First-principles data

compound  system  theory  remark  E$_b$,F (positive if bound) w.r.t. interstitial F 4.1 Å into amorphous SiO$_2$ at E$_F$ = E$_C$(Al$_{0.25}$Ga$_{0.75}$N) [eV]
F-decorated V_O near the interface between SiO$_2$ and the polar Al$_{0.25}$Ga$_{0.75}$N surfaces  1.0 Å into the amorphous SiO2 from interface 1, the metal face, (0001), of Al0.25Ga0.75N against SiO2  HSE06  one site in one model; not checked against measurements  1.05